First-principles data

Crystal, System, Theory, Remark, Result
CH3N(CH3)CH2C(CH3)O* on Ni(111), -, r²SCAN+rVV10//rev-vdW-DF2, the same calculation in rev-vdW-DF2 missed its lab check on binding energies, adsorption free energy in the harmonic approximation at 200 °C and 10 Pa -0.52 eV; adsorption free energy in the harmonic approximation at 300 °C and 10 Pa -0.20 eV; adsorption free energy in the harmonic approximation at 400 °C and 10 Pa 0.12 eV
β-N4Si3, "Ag at an interstitial site, spin-polarized, total moment 0 μB at charge state +1 and 1 μB at charge state 0", HISS + one-dimensional multiphonon theory with HSE06 coupling, "other routes probably dominate; such values missed their lab check badly, and real capture can be far faster", "electron capture cross-section σn at 300 K via direct multiphonon emission, defect charge q = +1 before capture 2.2e-15 cm²"